DFT results

Crystal, Case, Theory, Remark, Infrared intensity per cell for polarization perpendicular to the surface [km/mol]
bare Mo(110), "band of the C-C stretch of CH bonded to two C and Mo (mixed with the bend of CH bonded to two C and two Mo; the 3rd highest in wavenumber of 3 such; one mode per cell) at the reacting site after the step C5H5* → C5H4* + H* (earlier: Cp is adsorbed alone), 1.1 nm² cell", PBEsol, not checked against measurements; the product may have lower forms, 4.5
α-cristobalite SiO2(101) surface with 4.9 single silanol groups per nm², "band of the O-H stretch of OH bonded to Hf and O (one mode per cell) at the reacting site after the step O-HfCl3* + H2O2 → O-HfCl2(OOH)* + HCl (earlier: HfCl4 binds at O-H and loses Cl as HCl), in-plane cell area of 1.6 nm²", r2SCAN+rVV10, not checked against measurements; the product may have lower forms, 49
bare ruthenium (0001) substrate, "band of the symmetric Ru-Si stretch of SiH bonded to three Ru (one mode per cell) at the reacting site before the step SiH2* → SiH* + H* (earlier: SiH4 dissociates at its bond to H, then the fragment gives H to the face), in-plane cell area of 1.0 nm²", PBEsol, "not checked against measurements; one H had left the Si atom beforehand, which the equation doesn't show", 2.8
a-InGaZnO4 with 6.9 surface OH sites per nm², "band of the Si-O stretch of O bonded to Ga and Si (mixed with the Ga-O stretch of O bonded to Ga and Si; one mode per cell) at the reacting site before the step O-H* + O-SiH2(NHtBu)* → (O)2SiH2* + tBuNH2 (earlier: SiH2(NHtBu)2 binds at O-H and loses NHtBu as tBuNH2), in-plane cell area of 1.2 nm²", r2SCAN+rVV10, "not checked against measurements; one small patch, and a learned potential made the glass", 11